formula; space group; case; method; remark; result
gaseous RuCl2(CO)3; -; 10 Pa in 100 Pa of N2; ωB97M-V//PBE0-D3(BJ); not checked against measurements; "log10 of the equilibrium fraction of formula units that are monomers (100 °C) -8.3; log10 of the equilibrium fraction of formula units that are monomers (200 °C) -4.9; log10 of the equilibrium fraction of formula units that are monomers (300 °C) -2.7; log10 of the equilibrium fraction of formula units that are monomers (400 °C) -1.2"
amorphous gallium zinc oxide with an atomic Ga:Zn ratio of 1:2; -; "Ga atom (neighbours O at 1.88, 1.89, 1.94 and 2.30 Å; H at 1.66 Å; nearest metal Zn at 2.96 Å; 1.66 Å from the defect) at an O vacancy holding one H (charge 0; as H on metal; the missing O was bonded to 2 Ga and 1 Zn; nearest metals Zn at 1.9 Å, Ga at 2.0 Å, Ga at 2.0 Å, Zn at 2.5 Å and Ga at 3.3 Å)"; HSE06 on r2SCAN geometries; "a learned potential made the glass; it may ionize in a larger cell; this form is never the stable one in HSE06"; "net s spin on the atom (in its PAW sphere) 0.022 electrons; net p spin on the atom (in its PAW sphere) 0.019 electrons; net d spin on the atom (in its PAW sphere) 0.002 electrons"
beta-gallium oxide; C2/m; As-on-O substitution, on the O site with 4 Ga neighbours at a mean 2.01 Å, net spin 1 μB at charge +4 and 0 μB at charge +3; HISS; "it has rearranged away from the named sites; one charge is never the lowest (negative U); an unsure charge correction"; "mass-weighted displacement ΔQ between the charge states (+4/+3) 6.72 amu^½ Å; largest displacement of an atom between the charge states (+4/+3) 0.70 Å"
CHCHCHC adsorbed on Co(0001); -; -; rev-vdW-DF2; -; "net Bader charge on the adsorbate -0.96 e; work function change on adsorption (one adsorbate per 0.85 nm²) -0.60 eV; highest harmonic wavenumber of the adsorbate 3060 cm-1"
InCp adsorbed on bare bixbyite In2O3(111); -; coverage 0.56 per nm², intact; r2SCAN+rVV10; "partly dissociated, with a bond stretched by over 18%; electrons probably enter the slab's conduction band, so it's sensitive to the cell and method; a lower structure may have been missed"; nonlocal dispersion term of the adsorption energy -0.43 eV
gas-phase electron–TaCl3I collision process yielding the TaCl3⁺ fragment ion, a neutral I atom and 2 free electrons; -; -; CCSD(T)//ωB97X-D3(BJ); not checked against measurements; thermochemical threshold energy at 0 K 10.42 eV
B33 nitinol; Cmcm; axes a < c < b; RPBE + Boltzmann transport with electron-phonon scattering; the same calculation in r2SCAN missed its lab check on Hall coefficients for a constant mean free path; "ordinary weak-field Hall coefficient at 295 K (negative if electron-like) (field along a) -8.32 ×10⁻¹⁰ m³/C; ordinary weak-field Hall coefficient at 295 K (negative if electron-like) (field along b) 0.112 ×10⁻¹⁰ m³/C; ordinary weak-field Hall coefficient at 295 K (negative if electron-like) (field along c) -4.89 ×10⁻¹⁰ m³/C; ordinary weak-field Hall coefficient at 295 K (negative if electron-like) (averaged over directions) -4.37 ×10⁻¹⁰ m³/C; phonon-limited Hall mobility at 295 K (from the means over directions) 12 cm²/(V s)"
non-crystalline Si4O5N2; -; one N2 molecule, at one cell's lowest site, centred 3.06 Å from the nearest atom of the undisturbed glass, closest contact N to O 2.93 Å, at rest; r2SCAN+rVV10; a learned potential made the glass; "Bader charge of the molecule -0.01 e; bond length in the molecule 1.112 Å; largest displacement of an atom of the glass 0.03 Å; strain energy of the glass 0.01 eV"
4H-silicon carbide; P63mc; Co at an interstitial site, 4H polytype, charge +1, spin 1, about C3v symmetry, nucleus: Co with 6 C at 2.12 to 2.29 Å and 6 Si at 2.12 to 2.53 Å, part of the defect and with the most spin; DD-PBE0 on HSE06 geometries; not checked against measurements; quadrupole coupling eQVzz/h of ⁵⁹Co -6.85 MHz
layer of O adatoms on the Si-terminated (110) surface of Mo5Si3; -; 1.01 nm² cell; optB88-vdW//rev-vdW-DF2; "not checked against measurements; the surface itself rearranges; lies above a mixture of thinner and denser layers in rev-vdW-DF2"; "mean formation energy per adsorbate (13.9 per nm², against O2(g)) -3.42 eV; mean formation energy per adsorbate (15.9 per nm², against O2(g)) -3.47 eV"
Hf2Pd; Fd-3m; r2SCAN structure; r2SCAN + SOC + Boltzmann transport with a constant mean free path; "the same calculation in r2SCAN missed its lab check; it has a gap, or nearly one, in some functional, so may be no metal"; ordinary weak-field Hall coefficient at 295 K (negative if electron-like) 5.58 ×10⁻¹⁰ m³/C
hydroxylated α-cristobalite SiO2(101) surface with a single-silanol density of 4.9 OH/nm²; -; "etch step (*O)2(*S)SiF + HF(g) → (*O)(*S)SiF2 + *OH (HF breaking the Si-O back bond; S in place of one of the site's O neighbours), 1.63 nm² cell"; r2SCAN+rVV10; -; "Si-F distance at the transition state (a bond that the reaction forms) 1.89 Å; O-H distance at the transition state (a bond that the reaction forms) 1.14 Å; F-H distance at the transition state (a bond that the reaction breaks) 1.24 Å; Si-O distance at the transition state (a bond that the reaction breaks) 1.75 Å; lower bound on the transition state's imaginary frequency 691 cm-1"
gas-phase dissociation InBr3(PMe3)⁻ → InBr2(PMe3) + Br⁻; -; -; ωB97M-V//ωB97X-D3(BJ); not checked against measurements; dissociation energy at 0 K 1.71 eV
the aqueous cleavage of the Hf-N bond of Hf(NH2)3-NHHf(NH2)3 (a cluster model of a nitrogen-rich nitride of Hf) by F⁻; -; 3 further explicit waters, etchant at 1 mol/L, a path on which the metal first binds the new group; r2SCAN-D4/SMD//B3LYP-D4; "this method missed its lab check; the metal has fewer neighbors than in many solids, so may react far more easily than its film; the metal may hold too few waters; ωB97M-V's barriers on metals are below measured ones; forms with a further bridge, which can be much lower, were left out"; "Gibbs energy barrier at 25 °C (largest rise from the reactants or any minimum reached first) 33.7 kJ/mol; log10 of the Eyring rate per bond in s⁻¹ (25 °C, 1 mol/L of etchant) 6.9"
InAs (F-43m) with Ge on 3.12% of the As sites (5.6×10²⁰ cm⁻³); -; periodic array of neutral dopants, at the undoped r2SCAN+rVV10 lattice, no spin-orbit coupling; TASK on r2SCAN geometries; the same calculation in HSE06 missed its lab check; "theoretical change in the band gap (undoped host with as many holes in jellium) 0.012 eV; rise of the absorption edge (undoped host with as many holes in jellium) 0.376 eV; optical effective mass (undoped host with as many holes in jellium) 0.462 m_e; unscreened plasma energy (undoped host with as many holes in jellium) 1.29 eV"
pristine Pt(111); -; butanethiol adsorbed, 1.07 nm² cell; transition-state theory on optB88-vdW//r2SCAN+rVV10; "not checked against measurements; its electronic state is in doubt"; "Arrhenius activation energy of molecular desorption (250 °C) 1.66 eV; log10 of the rate constant of molecular desorption in s⁻¹ (150 °C) -1.9; log10 of the rate constant of molecular desorption in s⁻¹ (250 °C) 2.0; log10 of the rate constant of molecular desorption in s⁻¹ (350 °C) 4.5; log10 of the rate constant of molecular desorption in s⁻¹ (450 °C) 6.3"
gaseous SbOF2⁻; -; singlet, anion of: difluorooxoantimony; ωB97X-D3(BJ); -; zero-point energy 0.158 eV
diamond cubic silicon; -; substitutional Mg, net spin 1 μB at charge -1 and 0 μB at charge -2; r2SCAN + one-dimensional multiphonon theory with HSE06 coupling; "the carrier changes its orbital on the way; from an extrapolated curve; such values missed their lab check badly, and real capture can be far faster"; direct multiphonon capture cross-section at 300 K (electron capture at charge -1) 6.3e-17 cm²
gaseous SeHI⁺; -; doublet, cation of: hydridoiodoselenium; ωB97X-D3(BJ); -; "harmonic wavenumber (mode 1 of 3 in ascending order) 324 cm-1; harmonic wavenumber (mode 2 of 3 in ascending order) 772 cm-1; harmonic wavenumber (mode 3 of 3 in ascending order) 2436 cm-1"
bare α-Al2O3(0001); -; ordered monolayer of the carboxylic acid C13H26O2 (R-COOH → RCOO* + H*, R = dodecyl, H* on a surface anion); rev-vdW-DF2; this kind of calculation missed its lab check; packing density with the lowest energy per molecule (out of 2.56, 3.41 and 5.11) 3.41 molecules/nm²
amorphous indium zinc oxide with an atomic In:Zn ratio of 5:1; -; "In atom (neighbours O at 2.09, 2.13, 2.14, 2.20, 2.26 and 2.47 Å; nearest metal In at 3.01 Å; 3.71 Å from the defect) at interstitial H (charge 0; as H on metal; nearest metals In at 2.0 Å, In at 2.1 Å, Zn at 3.1 Å, In at 3.2 Å and In at 3.5 Å)"; HSE06 on r2SCAN geometries; "a learned potential made the glass; the structure isn't a minimum in HSE06; this method's Ga and In couplings were 30 to 70% too small in two measured radicals; the isotropic part lacks core polarization; this form is never the stable one in HSE06"; "isotropic ¹¹⁵In hyperfine coupling -75.2 MHz; principal ¹¹⁵In hyperfine value (smallest in size) -72.7 MHz; principal ¹¹⁵In hyperfine value (middle in size) -76.1 MHz; principal ¹¹⁵In hyperfine value (largest in size) -76.8 MHz"
pristine Ru(0001); -; "reaction TiCl4 → TiCl4* (between the inhibitors) at a full inhibitor layer of butanethiol (bound by BuSH → C4H9S* + ½ H2; 5.7 per nm²), less one molecule per cell,, 1.57 nm² cell"; optB88-vdW//r2SCAN+rVV10; "not checked against measurements; the adsorbed precursor is ionized, so this holds only at about one per cell; the inhibitors move aside, over an unknown barrier; the top may be a constrained point on the way into the layer"; activation barrier (from the adsorbed state) 0.71 eV
orthorhombic Ca2LiGe3; Pnnm; r2SCAN structure, axes c < a < b; DFT-HSE06; -; "product ρλ of resistivity and mean free path (constant mean free path, along a) 75.8 ×10⁻¹⁶ Ω m²; product ρλ of resistivity and mean free path (constant mean free path, along b) 679 ×10⁻¹⁶ Ω m²; product ρλ of resistivity and mean free path (constant mean free path, along c) 17.9 ×10⁻¹⁶ Ω m²; product ρλ of resistivity and mean free path (constant mean free path, from the conductivity's mean over directions) 42.5 ×10⁻¹⁶ Ω m²"
reaction RuF5* + Si* → RuF4* + SiF* on Ru/Si-terminated CsCl-type RuSi(110); -; -; harmonic transition-state theory on r2SCAN+rVV10//rev-vdW-DF2; "the same calculation in rev-vdW-DF2 missed its lab check on barriers; the barrier may be too low, as DFT didn't follow the whole path"; "log10 of the forward rate constant in s⁻¹ (200 °C, per site at unit coverages) 1.0; log10 of the forward rate constant in s⁻¹ (300 °C, per site at unit coverages) 2.6; log10 of the forward rate constant in s⁻¹ (400 °C, per site at unit coverages) 3.6; log10 of the backward rate constant in s⁻¹ (300 °C, per site at unit coverages) -6.8"